β-gallium(II) selenide, nanosheet, 2L by LDA → cleavage energy 0.1 J/m²
TiIrO4 (space group Cmmm), (010) surface, 6.5 Å film by RPBE → calculated bandgap 0.0 eV
zinc germanium dinitride (ZnGeN2) (space group P3m1, #156), neutral interstitial hydrogen atom (H(i)), 36-atom supercell, elemental reference states by PBEsol → formation energy 0.5 eV
In5Sn (space group R32), neutral In vacancy (next to 10 In and 2 Sn), under +2% of biaxial strain in the (0001) plane, 24-atom cell, Sn-rich by optB88-vdW (remark: doubtful: it includes the strain energy of another functional's geometry) → formation energy 0.2 eV